compound	system	method	remark	Cu 2p3/2 binding energy (referenced to the Fermi level, calibrated to one measured line) [eV]	XPS chemical shift of Cu 2p3/2 from the substrate component [eV]
bare Cu(111) surface	surface Cu atom (bonded to 9 Cu, and to O of the adsorbate; 0.1 Å above the adsorbate-free surface's top heavy atom) beside intact adsorbed PO(OMe)3, θ = 1.14 nm⁻²	PBEsol ΔSCF on r2SCAN+rVV10 geometries	its lab check passed, but had no case like this	932.42	-0.39